Simulation summary

With HSE06 on r2SCAN geometries, we obtain for In2O3 (Ia-3) doped on In sites at an atomic ratio Se/(Se + In) = 6.25% (1.9×10²¹ cm⁻³) (periodic array of neutral dopants, site beside 6 O, at the undoped r2SCAN lattice, site symmetry 1, no spin-orbit coupling) (remark: this method missed its lab check; another form is close in energy, and other methods may prefer it) an absorption-edge blueshift of the pristine host in the rigid-band approximation (RBA) at equivalent electron doping of 1.735 eV, an optical mass m_opt of the unperturbed host bands filled to the same electron concentration of 0.440 m0 and an unscreened free-carrier plasma energy from rigid filling of the undoped host's conduction bands to the same electron concentration of 2.45 eV. Calculations on γ-InSe (R3m) with 3.12 at.% of the Se sublattice occupied by Br (5.3×10^20 cm^-3) (bulk layered crystal, periodic array of neutral dopants, site beside 3 In (in its layer's upper half, along z), at the undoped r2SCAN+rVV10 lattice, site symmetry 3m, no spin-orbit coupling) with r2SCAN on r2SCAN+rVV10 geometries (remark: the same calculation in HSE06 missed its lab check; another form is close in energy, and other methods may prefer it; the sampled k-points may miss some valleys) yield an increase in the absorption threshold energy on adding the same number of electrons to the undoped host in jellium of 0.875 eV, an optical effective mass for the same electron doping modelled by a uniform neutralising background instead of dopants of 0.344 m0 and a Drude plasma frequency of the pristine host with the same electron concentration and a uniform compensating background of 1.46 eV. With TASK on r2SCAN+rVV10 geometries, we obtain for 2H-phase MoTe2 (P63/mmc) with 4.17% Ta-for-Mo substitution (dopant concentration 5.4×10²⁰ cm⁻³) (bulk layered crystal, periodic array of neutral dopants, at the undoped r2SCAN+rVV10 lattice, no spin-orbit coupling) (remark: the same calculation in HSE06 missed its lab check; the sampled k-points may miss some valleys) a blue shift of the absorption edge of 0.048 eV. Calculations on 2H-phase MoTe2 (P63/mmc) with 1% Sb-for-Te substitution (dopant concentration 2.6×10²⁰ cm⁻³) (bulk layered crystal, periodic array of neutral dopants, at the undoped r2SCAN+rVV10 lattice, no spin-orbit coupling) with TASK on r2SCAN+rVV10 geometries (remark: the same calculation in HSE06 missed its lab check) yield a Burstein–Moss shift of the undoped host at the same hole concentration in the rigid-band approximation of 0.056 eV, a Drude effective mass for an equal density of holes in the rigid bands of the undoped host of 1.09 m0 and an unscreened plasma frequency ħω_p (rigid-band model of the undoped host, same hole density) of 0.572 eV. With LAK on r2SCAN geometries, we obtain for the Ia-3 phase of In2O3 with chlorine incorporated at 1.04% of its oxygen sites (4.8×10²⁰ dopants per cm³) (periodic array of neutral dopants, at the undoped r2SCAN lattice, no spin-orbit coupling) (remark: the same calculation in HSE06 missed its lab check) an absorption-edge blueshift of the pristine host in the rigid-band approximation (RBA) at equivalent electron doping of 0.821 eV, an optical mass m_opt of the unperturbed host bands filled to the same electron concentration of 0.335 m0 and an unscreened free-carrier plasma energy from rigid filling of the undoped host's conduction bands to the same electron concentration of 1.40 eV. With LAK on r2SCAN geometries, we obtain for substitutionally Hf-doped MgZnO2 (Pmc21), Hf_Mg on 3.12% of the Mg sites, 6.6×10²⁰ cm⁻³ (ordered alloy, periodic array of neutral dopants, at the undoped r2SCAN lattice, no spin-orbit coupling) (remark: the same calculation in HSE06 missed its lab check) an absorption-edge blueshift of the pristine host in the rigid-band approximation (RBA) at equivalent electron doping of 1.094 eV, an optical mass m_opt of the unperturbed host bands filled to the same electron concentration of 0.505 m0 and an unscreened free-carrier plasma energy from rigid filling of the undoped host's conduction bands to the same electron concentration of 1.90 eV. Calculations on GaAs:Hg (F-43m, N_Hg = 3.4×10²⁰ cm⁻³, 1.56% of Ga sites) (periodic array of neutral dopants, at the undoped r2SCAN lattice, no spin-orbit coupling) with r2SCAN (remark: the same calculation in HSE06 missed its lab check) yield a Burstein–Moss shift of the undoped host at the same hole concentration in the rigid-band approximation of 0.284 eV, a Drude effective mass for an equal density of holes in the rigid bands of the undoped host of 0.396 m0 and an unscreened plasma frequency ħω_p (rigid-band model of the undoped host, same hole density) of 1.09 eV. With TASK on r2SCAN geometries, we obtain for GaSb:Si (F-43m, N_Si = 2.7×10²⁰ cm⁻³, 1.56% of Ga sites) (periodic array of neutral dopants, at the undoped r2SCAN+rVV10 lattice, no spin-orbit coupling) (remark: the same calculation in HSE06 missed its lab check) an absorption-edge blueshift of the pristine host in the rigid-band approximation (RBA) at equivalent electron doping of 0.464 eV, an optical mass m_opt of the unperturbed host bands filled to the same electron concentration of 0.160 m0 and an unscreened free-carrier plasma energy from rigid filling of the undoped host's conduction bands to the same electron concentration of 1.54 eV. Calculations on Zn2SnO4 (P4122) with 6.25% of the Zn sites occupied by Ce (1.5×10²¹ cm⁻³) (periodic array of neutral dopants, site beside 4 O, at the undoped r2SCAN lattice, site symmetry 2, no spin-orbit coupling) with TASK on r2SCAN geometries (remark: the same calculation in HSE06 missed its lab check) yield an absorption-edge blueshift of the pristine host in the rigid-band approximation (RBA) at equivalent electron doping of 1.284 eV, an optical mass m_opt of the unperturbed host bands filled to the same electron concentration of 0.487 m0 and an unscreened free-carrier plasma energy from rigid filling of the undoped host's conduction bands to the same electron concentration of 2.09 eV. With LAK on r2SCAN geometries, we obtain for CdTe:Sb (F-43m, N_Sb = 4.5×10²⁰ cm⁻³, 3.12% of Te sites) (periodic array of neutral dopants, at the undoped r2SCAN+rVV10 lattice, no spin-orbit coupling) (remark: the same calculation in HSE06 missed its lab check) a Burstein–Moss shift of the undoped host at the same hole concentration in the rigid-band approximation of 0.250 eV, a Drude effective mass for an equal density of holes in the rigid bands of the undoped host of 0.619 m0 and an unscreened plasma frequency ħω_p (rigid-band model of the undoped host, same hole density) of 1.00 eV. With r2SCAN, we obtain for Ge (Fd-3m) doped with 1.56 at.% substitutional Mg (6.8×10²⁰ cm⁻³) (periodic array of neutral dopants, at the undoped r2SCAN lattice, no spin-orbit coupling, conduction band edge taken at L) (remark: the same calculation in HSE06 missed its lab check) a shift of the absorption edge to higher energy in the dopant-free host with the same number of holes in jellium of 0.915 eV, an optical mass m_opt with the acceptors replaced by host atoms and jellium at the same hole count of 0.319 m0 and an unscreened ħω_p (undoped host, same hole concentration in jellium) of 2.43 eV. Calculations on InP:Ca (F-43m, N_Ca = 6.1×10²⁰ cm⁻³, 3.12% of In sites) (periodic array of neutral dopants, at the undoped r2SCAN+rVV10 lattice, no spin-orbit coupling) with TASK on r2SCAN geometries (remark: the same calculation in HSE06 missed its lab check) yield a blue shift of the absorption edge of 0.346 eV, a hole optical effective mass of 0.604 m0 and an unscreened plasma frequency of 1.18 eV. With LAK on r2SCAN geometries, we obtain for ZnSe (F-43m) with I on 1.56% of the Se sites (3.4×10²⁰ cm⁻³) (periodic array of neutral dopants, at the undoped r2SCAN lattice, no spin-orbit coupling) (remark: the same calculation in HSE06 missed its lab check) an absorption-edge blueshift of the pristine host in the rigid-band approximation (RBA) at equivalent electron doping of 0.876 eV, an optical mass m_opt of the unperturbed host bands filled to the same electron concentration of 0.312 m0 and an unscreened free-carrier plasma energy from rigid filling of the undoped host's conduction bands to the same electron concentration of 1.23 eV. Calculations on MgZnO2 (Pmc21) with Ga on 12.5% of the Mg sites (2.6×10²¹ cm⁻³) (ordered alloy, periodic array of neutral dopants, at the undoped r2SCAN lattice, no spin-orbit coupling) with LAK on r2SCAN geometries (remark: the same calculation in HSE06 missed its lab check) yield an absorption-edge blueshift of the pristine host in the rigid-band approximation (RBA) at equivalent electron doping of 1.577 eV, an optical mass m_opt of the unperturbed host bands filled to the same electron concentration of 0.596 m0 and an unscreened free-carrier plasma energy from rigid filling of the undoped host's conduction bands to the same electron concentration of 2.47 eV. Calculations on CdTe (F-43m) with Al on 1.56% of the Cd sites (2.3×10²⁰ cm⁻³) (periodic array of neutral dopants, at the undoped r2SCAN+rVV10 lattice, no spin-orbit coupling) with LAK on r2SCAN geometries (remark: the same calculation in HSE06 missed its lab check) yield an absorption-edge blueshift of the pristine host in the rigid-band approximation (RBA) at equivalent electron doping of 0.819 eV, an optical mass m_opt of the unperturbed host bands filled to the same electron concentration of 0.276 m0 and an unscreened free-carrier plasma energy from rigid filling of the undoped host's conduction bands to the same electron concentration of 1.06 eV. Calculations on InSb (F-43m) with Ge on 1.56% of the Sb sites (2.3×10²⁰ cm⁻³) (periodic array of neutral dopants, at the undoped r2SCAN+rVV10 lattice, no spin-orbit coupling) with LAK on r2SCAN geometries (remark: the same calculation in HSE06 missed its lab check) yield a blue shift of the absorption edge of 0.247 eV, a hole optical effective mass of 0.374 m0 and an unscreened plasma frequency of 0.912 eV. Calculations on InSb (F-43m) with S on 3.12% of the Sb sites (4.5×10²⁰ cm⁻³) (periodic array of neutral dopants, at the undoped r2SCAN+rVV10 lattice, no spin-orbit coupling) with HSE06 on r2SCAN geometries (remark: this method missed its lab check; the sampled k-points may miss some valleys) yield an increase in the absorption threshold energy on adding the same number of electrons to the undoped host in jellium of 1.028 eV, an optical effective mass for the same electron doping modelled by a uniform neutralising background instead of dopants of 0.176 m0 and a Drude plasma frequency of the pristine host with the same electron concentration and a uniform compensating background of 1.88 eV. Calculations on GaN (space group P6_3mc) doped with 6.1×10²⁰ cm⁻³ of Cl replacing 1.39% of the N atoms (periodic array of neutral dopants, at the undoped r2SCAN lattice, no spin-orbit coupling) with TASK on r2SCAN geometries (remark: the same calculation in HSE06 missed its lab check) yield an absorption-edge blueshift of the pristine host in the rigid-band approximation (RBA) at equivalent electron doping of 1.516 eV, an optical mass m_opt of the unperturbed host bands filled to the same electron concentration of 0.445 m0 and an unscreened free-carrier plasma energy from rigid filling of the undoped host's conduction bands to the same electron concentration of 1.95 eV. Calculations on MgZnO2:Mo (space group Pmc2₁) with Mo substituting 6.25% of Zn, [Mo_Zn] = 1.3×10²¹ cm⁻³ (ordered alloy, periodic array of neutral dopants, at the undoped r2SCAN lattice, site symmetry 1, no spin-orbit coupling) with r2SCAN (remark: the same calculation in HSE06 missed its lab check; another form is close in energy, and other methods may prefer it; dopant states pin the Fermi level, so the carrier count is an estimate) yield an absorption-edge blueshift of the pristine host in the rigid-band approximation (RBA) at equivalent electron doping of 0.349 eV, an optical mass m_opt of the unperturbed host bands filled to the same electron concentration of 0.362 m0 and an unscreened free-carrier plasma energy from rigid filling of the undoped host's conduction bands to the same electron concentration of 0.810 eV. With HSE06 on r2SCAN geometries, we obtain for GaAlAs2 (P-4m2) with Mg on 12.5% of the Al sites (1.4×10²¹ cm⁻³) (ordered alloy, periodic array of neutral dopants, at the undoped r2SCAN lattice, no spin-orbit coupling) (remark: this method missed its lab check) a blue shift of the absorption edge of 0.284 eV, a hole optical effective mass of 0.523 m0 and an unscreened plasma frequency of 1.90 eV. With LAK on r2SCAN geometries, we obtain for ZnTe (F-43m) with Al on 3.12% of the Zn sites (5.6×10²⁰ cm⁻³) (periodic array of neutral dopants, at the undoped r2SCAN+rVV10 lattice, no spin-orbit coupling) (remark: the same calculation in HSE06 missed its lab check; the sampled k-points may miss some valleys) an increase in the absorption threshold energy on adding the same number of electrons to the undoped host in jellium of 0.523 eV, an optical effective mass for the same electron doping modelled by a uniform neutralising background instead of dopants of 0.254 m0 and a Drude plasma frequency of the pristine host with the same electron concentration and a uniform compensating background of 1.74 eV.